formula	space group	system	theory	remark	result
In7GaAs4Sb4	Pm	-	PET-OMat-S (machine-learned potential)	without LO-TO splitting	highest Γ-point phonon frequency 203 cm^-1
Y2InGa2N5	I4mm	-	DFT (PBEsol)	-	volume 12.3 Å³/atom
Ti2Cu3	I4/mmm	(001) in-plane biaxial strain of -1%	DFT (PBEsol)	-	(001) out-of-plane strain 1.463 %
NbSn2Se6	C2/m	at 2 GPa	HSE06+D3(BJ)	-	density of electronic states g(E) within roughly 0.2 eV on either side of the Fermi level 0.117 states/eV per atom
RbAg2TlSe2	C2/m	-	PET-MAD-S 1.6 (machine-learned potential)	-	E_f -0.57 eV atom⁻¹
SiSe2	Ibam	-	rev-vdW-DF2	doubtful: it relaxed to a cell whose proportions differ from the given one's by over 8%	strong optical absorption onset E_onset at 10 μm⁻¹ 2.802 eV; reflectivity at 589 nm 23.48 %; real refractive index (589 nm) 2.880; extinction coefficient k at 589 nm 0.019; real refractive index (193 nm) 1.974; extinction coefficient k at 193 nm 2.099
Fe5Ge2	Ibam	(001) in-plane biaxial strain of -2%	HSE06 hybrid DFT	-	density of electronic states g(E) within roughly 0.4 eV on either side of the Fermi level 0.370 states/eV per atom; spin polarization near the Fermi level -37.01 %; max. atomic spin moment ms 2.898 μB
W2CoPt4Cu	P4/mmm	-	EAM (force field)	-	lowest zone-centre optic mode frequency (negative when imaginary) 71.47 cm^-1